Simulation summary

- LiLaPd6B [P4/nmm], (100) surface: r2SCAN work function 3.79 eV
- B$_{3}$LiN$_{6}$Sr$_{4}$ [#229]: HSE06 magnetic moment 0.00 μB/atom